Computed values

r2SCAN run on VRh4Zn3 (Pmmm) finished: imaginary part of the interband dielectric function at 0.5 eV = 55, imaginary part of the interband dielectric function at 0.75 eV = 37, imaginary part of the interband dielectric function at 1 eV = 37, imaginary part of the interband dielectric function at 1.25 eV = 38, imaginary part of the interband dielectric function at 1.5 eV = 34, imaginary part of the interband dielectric function at 2 eV = 33
r2SCAN run on BiIn2MoO8 (Cmmm) finished: imaginary part of the interband dielectric function at 0.5 eV = 0.00, imaginary part of the interband dielectric function at 0.75 eV = 0.00, imaginary part of the interband dielectric function at 1 eV = 0.00, imaginary part of the interband dielectric function at 1.25 eV = 0.05, imaginary part of the interband dielectric function at 1.5 eV = 0.49, imaginary part of the interband dielectric function at 2 eV = 1.4
r2SCAN run on WCo3 (I4/mmm) finished: imaginary part of the interband dielectric function at 0.5 eV = 30, imaginary part of the interband dielectric function at 0.75 eV = 30, imaginary part of the interband dielectric function at 1 eV = 40, imaginary part of the interband dielectric function at 1.25 eV = 51, imaginary part of the interband dielectric function at 1.5 eV = 44, imaginary part of the interband dielectric function at 2 eV = 32
r2SCAN+U run on NiIrO4 (Cmmm) finished: imaginary part of the interband dielectric function at 3 eV = 4.5, imaginary part of the interband dielectric function at 5 eV = 3.0
r2SCAN run on YVB4 (P6/mmm) finished: imaginary part of the interband dielectric function at 3 eV = 14, imaginary part of the interband dielectric function at 5 eV = 8.1
r2SCAN run on Cu2S (P2_1) finished: imaginary part of the interband dielectric function at 0.5 eV = 6.6, imaginary part of the interband dielectric function at 0.75 eV = 5.3, imaginary part of the interband dielectric function at 1 eV = 5.2, imaginary part of the interband dielectric function at 1.25 eV = 5.9, imaginary part of the interband dielectric function at 1.5 eV = 5.8, imaginary part of the interband dielectric function at 2 eV = 7.1
r2SCAN+rVV10 run on La3HfAs4 (Cmmm) finished: imaginary part of the interband dielectric function at 3 eV = 9.9, imaginary part of the interband dielectric function at 5 eV = 9.5
r2SCAN run on La2Pd4AgP3 (P-4m2) finished: imaginary part of the interband dielectric function at 3 eV = 13, imaginary part of the interband dielectric function at 5 eV = 7.5
r2SCAN run on Ba3Cu2Si4 (C2/m) finished: imaginary part of the interband dielectric function at 0.5 eV = 21, imaginary part of the interband dielectric function at 0.75 eV = 25, imaginary part of the interband dielectric function at 1 eV = 15, imaginary part of the interband dielectric function at 1.25 eV = 15, imaginary part of the interband dielectric function at 1.5 eV = 12, imaginary part of the interband dielectric function at 2 eV = 7.0
r2SCAN+rVV10 run on ZrSnSe2 (R-3m) finished: imaginary part of the interband dielectric function at 3 eV = 5.2, imaginary part of the interband dielectric function at 5 eV = 9.8
r2SCAN run on YNi3 (R-3m) finished: imaginary part of the interband dielectric function at 0.5 eV = 87, imaginary part of the interband dielectric function at 0.75 eV = 66, imaginary part of the interband dielectric function at 1 eV = 50, imaginary part of the interband dielectric function at 1.25 eV = 37, imaginary part of the interband dielectric function at 1.5 eV = 31, imaginary part of the interband dielectric function at 2 eV = 23
r2SCAN run on GaAl5 (P-3m1) finished: imaginary part of the interband dielectric function at 0.5 eV = 217, imaginary part of the interband dielectric function at 0.75 eV = 80, imaginary part of the interband dielectric function at 1 eV = 34, imaginary part of the interband dielectric function at 1.25 eV = 22, imaginary part of the interband dielectric function at 1.5 eV = 31, imaginary part of the interband dielectric function at 2 eV = 27